B on Al's site next to interstitial H in wurtzite AlN [P63mc] (charge 0, spin 1/2, about Cs symmetry, nucleus: Al with 4 N at 1.87 to 1.93 Å, 3.1 Å from the atom with the most spin, mean of 2 alike) was studied in PBEsol on HSE06 geometries (remark: this charge is never the stable one; the isotropic part lacks core polarization), where its ²⁷Al isotropic hyperfine coupling constant equals 16.4 MHz and its ²⁷Al anisotropic hyperfine constant b (A∥ = a + 2b) equals 1.08 MHz. The Hf_In-O_i complex in bixbyite In2O3 (lowest-energy configuration for each charge state) was studied in r2SCAN (remark: the pair may not be bound; the supercell may bias an open shell's anisotropy; not checked against measurements), where its minimum principal component of the elastic dipole tensor, charge state +2, Fermi level at the valence band maximum (positive for expansion) equals 6.9 eV, its intermediate principal double-force moment of the defect (elastic dipole, positive = expansive), charge +2, Fermi level at the top of the valence band equals 8.3 eV and its highest elastic dipole principal value for the defect with charge +2, Fermi level at the top of the valence band (expansion positive) equals 12.9 eV. Within r²SCAN ΔSCF on r²SCAN+rVV10 geometries, a Ge atom (bonded to 4 H) of intact adsorbed GeH4 on clean m-HfO2(001) (surface coverage 0.95 nm⁻²) (remark: its lab check passed, but had no case like this; the surface is metastable, as it has a lower form; a 3p hole stands in for the 3d one; at best metastable, as a reacted form is lower) is found to have an EB(Ge 3d5/2) (adsorbate-free surface E_vac = 0, calibrated to one experimental line) of 36.69 eV. The Sc_Hf-Y_Hf complex in HfZrO4 [Pc, no. 7] (polar orthorhombic phase, Hf and Zr in alternate (001) planes, charge -1, spin 1/2, about C1 symmetry, nucleus: Sc with 7 O at 2.05 to 2.32 Å, part of the defect, 2.05 Å from the atom with the most spin) was studied in HSE06 (remark: transition-metal guests' couplings missed their lab check; this charge is never the stable one), where its isotropic ⁴⁵Sc hyperfine coupling constant A_iso equals -19.2 MHz and its axial ⁴⁵Sc HFC parameter b (A∥ = A_iso + 2b) equals 0.58 MHz. Within HSE06 on r²SCAN geometries, an O atom (bonded to 2 Ga and 1 Zn; 3.84 Å from the defect) at an O vacancy holding one H (charge -1; as H on metal; the missing O was bonded to 3 Ga; nearest metals Ga at 1.5 Å, Ga at 1.7 Å, Ga at 2.1 Å, Zn at 3.6 Å and Ga at 3.6 Å) in non-crystalline Ga-Zn oxide of metal composition Ga:Zn = 2:1 (remark: such values missed their lab check; a learned potential made the glass; metals trap two of the electrons) is found to have a ¹⁷O quadrupolar coupling constant C_Q of 5.06 MHz. A pair of substitutional Ti and P atoms on the Ru sublattice of Ru [P63/mmc, no. 194] (96-atom host supercell) was studied in r2SCAN (remark: this method missed its lab check on indium's pairs in Cu and Ag; the interaction reaches far, so further shells and periodic images may matter), where its Eb of the most stable configuration found (Eb > 0 for attraction) equals 0.224 eV. the Al(CH3CH(CH2)CH3)2F* → Al(CH3CH(CH2)CH3)2* + F* step on Al-terminated ZrAl3(110) in the D0₂₃ (tI16) structure was studied in harmonic transition-state theory on rev-vdW-DF2 (remark: this method missed its lab check on barriers), where its log10 of the forward rate constant in s⁻¹ at 200 °C equals 9.0, its log10 of the forward rate constant in s⁻¹ at 300 °C equals 9.7, its log10 of the forward rate constant in s⁻¹ at 400 °C equals 10.2, its log10 of the backward rate constant in site⁻¹ s⁻¹ at 300 °C and unit coverages equals 10.6 and its log10 of the reaction probability per gas-surface collision at 300 °C equals 0.0. a Mo monomer at a close-packed step on Al(100) was studied in RPBE (remark: the same calculation in r2SCAN+rVV10 missed its lab check on barriers; a lower site may have been missed; the adatom is metastable, as it's lower once it enters or rearranges the surface; it may sink or react before it hops; functionals disagree on its spin), where its energy barrier for hops parallel to the step, at its lower edge equals 0.339 eV, its step-down diffusion barrier via the hopping mechanism, relative to the upper-edge site equals 1.716 eV and its Eex for descent of the step (from the upper edge) equals 0.022 eV. Within HSE06-D3(BJ)//r²SCAN+rVV10, the etch step NF3(g) → F (on 1 Ga) + NF2 (on 1 P) (NF3 breaking its N-F bond) on adsorbate-free GaP(110) (1.25 nm² surface cell) (remark: not checked against measurements) is found to have a binding energy of the reactant on the surface before reaction (negative if bound) of -0.20 eV and an energy change from the separated reactants to the product of -2.18 eV. Within HSE06 on r²SCAN geometries, an O atom (bonded to 1 In, 1 Ga and 1 Zn; 2.75 Å from the defect) at interstitial H (charge -1; as H on metal; nearest metals Zn at 1.6 Å, Zn at 1.8 Å, Zn at 2.7 Å, Zn at 3.0 Å and Ga at 3.1 Å) in amorphous oxide with a metal composition of In:Ga:Zn = 1:1:4 (remark: such values missed their lab check; a learned potential made the glass; usually not the lowest form at this charge) is found to have a ¹⁷O quadrupolar coupling constant C_Q of 4.48 MHz. Cl_C in diamond (C) (overall spin moment 2 μB when the defect charge is +1, 3 μB when it is 0) was studied in r2SCAN (remark: the spin is unsure; such values missed their lab check), where its full width at half maximum of the emission band at 0 K for electron capture at charge +1 equals 0.47 eV. An O vacancy with added N (charge +1; 0.3 Å into the amorphous InGaZnO4 from the interface; nearest its centre are N at 0.0 Å, O at 1.5 Å and Si at 1.8 Å) in a stack of amorphous SiO2 on amorphous InGaZnO4 was studied in PBEsol on HSE06 geometries (remark: atoms' shifts narrowly missed their lab check; one small model of the interface; includes a wider rearrangement of the stack), where its defect-induced initial-state O 1s core-level shift for one atom 1.5 Å from the defect center equals 1.46 eV, its defect-induced initial-state Si 2p core-level shift for one atom 1.8 Å from the defect center equals 0.35 eV, its defect-induced initial-state Zn 2p core-level shift for one atom 1.9 Å from the defect center equals 0.60 eV, its defect-induced initial-state In 3d core-level shift for one atom 2.3 Å from the defect center equals 0.28 eV, its defect-induced initial-state O 1s core-level shift for one atom 2.7 Å from the defect center equals 0.17 eV and its defect-induced initial-state Ga 2p core-level shift for one atom 2.7 Å from the defect center equals 0.28 eV. Within HSE06, a non-defective Si-O bond near the SiO2-on-4H-SiC interface (polar faces, model 3) (0.2 Å into the amorphous SiO2 from interface 1, the Si face, (0001), of 4H-SiC against SiO2, total charge 0, reaction: Si-O + H2O → Si-OH + H-O) (remark: one path at one site in one model; a route with other bond changes is lower; an end point may not be fully relaxed; HSE06 and r2SCAN have different tops; r2SCAN's zero-point terms may not suit the hybrids; not checked against measurements) is found to have an energy at the top of the minimum-energy path relative to the unreacted neutral site and isolated H2O of 1.52 eV. Within transition-state theory on RPBE with PBEsol's prefactor, a single Ag adatom on Ti(0001) under 1.5% of biaxial compression (remark: not checked against measurements; only a scale, as the barrier is under 3 kT) is found to have a surface-diffusion hop rate per path, lowest-barrier direction, 25 °C of 6.4e+11 s⁻¹, a surface-diffusion hop rate per path, lowest-barrier direction, 100 °C of 7.5e+11 s⁻¹, a surface-diffusion hop rate per path, lowest-barrier direction, 250 °C of 9.2e+11 s⁻¹ and a surface-diffusion hop rate per path, lowest-barrier direction, 400 °C of 1e+12 s⁻¹. the reaction Ru(dmbd)(CO)3* → Ru(dmbd)(CO)2* + CO* on Al/Ru-terminated RuAl(110) (dmbd: 2,3-dimethylbutadiene) was studied in RPBE//rev-vdW-DF2, where its barrier height from the adsorbed reactant to the transition state equals 0.00 eV and its ETS relative to the gas-phase reactant equals -0.41 eV. Within r2SCAN, an O atom (bonded to 3 In and 1 Ga; 2.98 Å from the defect) at an O vacancy holding one H (charge -1; as H on metal; the missing O was bonded to 2 In and 1 Ga; nearest metals In at 1.9 Å, In at 2.1 Å, Ga at 2.4 Å, Ga at 3.3 Å and Ga at 3.4 Å) in amorphous oxide with a metal composition of In:Ga:Zn = 3:2:1 (remark: such values missed their lab check; a learned potential made the glass; it may ionize in a larger cell; metals trap two of the electrons, and in HSE06 such forms are almost never as stable as charge +1) is found to have a ¹⁷O quadrupolar coupling constant C_Q of 3.34 MHz and an asymmetry parameter η of the electric field gradient tensor of 0.51. (H2)_i in amorphous In–Ga–Zn–O (In:Ga:Zn = 2:2:1) (mean over sites next to voids) was studied in HSE06 (relaxed in HSE06) + transition-state theory with r²SCAN prefactors (remark: a learned potential made the glass; not checked against measurements), where its log10 rate of the lowest-barrier H2 diffusion hop, in s⁻¹, charge state 0, T = 100 °C equals 4.0, its log10 rate of the lowest-barrier H2 diffusion hop, in s⁻¹, charge state 0, T = 250 °C equals 6.5 and its log10 rate of the lowest-barrier H2 diffusion hop, in s⁻¹, charge state 0, T = 400 °C equals 7.9. Within HSE06-D3(BJ)//r²SCAN+rVV10, the etch step Cl2(g) → Cl (on 1 As) + Cl (on 1 Ga) (Cl2 breaking its Cl-Cl bond) on adsorbate-free In0.5Ga0.5As(110) (1.46 nm² surface cell) (remark: not checked against measurements; the alloy is an ordered stand-in) is found to have an activation barrier with respect to the path's initial configuration of 0.08 eV, a transition-state energy relative to the separated reactants of -0.44 eV and a reverse barrier height of 2.45 eV. Within optB86b-vdW, a bilayer of GaSe-type Ga2SSe (S-Ga-Ga-Se from the bottom) on GaSe in AbbA BaaB stacking (sites lettered from the bottom, anions in capitals, strained to a common lattice) (remark: not checked against measurements) is found to have a potential step ΔV (upper minus lower vacuum) of 236.7 mV, an in-plane rigid-layer mode frequency of 13.3 cm⁻¹ and a rigid-layer LBM frequency of 26.9 cm⁻¹. Within G0W0@ωB97X-D3(BJ)//ωB97X-D3(BJ), gaseous PH2Et (name: ethylphosphine) (remark: not checked against measurements) is found to have a vertical ionization energy from occupied level 9 (counted from the HOMO, degenerate levels as one) of 21.4 eV and a vertical ionization energy from occupied level 10 (counted from the HOMO, degenerate levels as one) of 24.7 eV. Within TASK on r²SCAN geometries, Mg-doped 4H-SiC (P6₃mc, 3.0×10²¹ cm⁻³, 6.25% of C sites substituted) (periodic array of neutral dopants, site beside 4 Si (quasi-cubic), at the undoped r2SCAN lattice, site symmetry 1, no spin-orbit coupling) (remark: not checked against measurements; the structure may be peculiar to so small a cell; another form is close in energy, and other methods may prefer it; one dopant per cell can't show mixed charge states) is found to have a number of free charge carriers in the host bands per impurity atom of 0.00. an isolated Sn adatom on a 1T-PtSe2 monolayer was studied in rev-vdW-DF2 (remark: the same calculation in r2SCAN+rVV10 missed its lab check on barriers), where its activation energy for adatom hopping along the easiest direction equals 0.161 eV. Within r²SCAN-D4/SMD//B3LYP-D4, Zr–N bond cleavage in ZrF3-NH2 (a cluster model of an oxidized zirconium nitride surface) by HF2⁻ in aqueous solution (3 additional explicit H₂O, etchant at 1 mol L⁻¹, path starting with binding of the new group at the metal center) (remark: this method missed its lab check; includes the metal's uptake of water; the metal may hold too few waters) is found to have a G(product complex) − G(separated reactants) at 25 °C of -211.9 kJ/mol. H_i in ZnInGaO4 [R3m, no. 160] (ordered model, q = +1, n_def = 1×10²⁰ cm⁻³, T = 300 K, BTE-RTA without phonon-carrier scattering) was studied in HSE06 (partly with r²SCAN force constants) + T-matrix and Boltzmann transport (remark: the same calculation in r2SCAN missed its lab check on dopants that give free carriers; the defect's scattering is probably a little low; the real, disordered material conducts heat much less well; rough, as an atom is too loosely held to be harmonic), where its mean free path below which phonons carry 50% of the heat equals 200 nm.